Simulation summary

Zr2Pt3S3Se7 in P3m1, #156 was studied in r2SCAN+rVV10, where its density of electronic states g(E) within roughly 0.4 eV on either side of the Fermi level equals 0.113 states/eV per atom.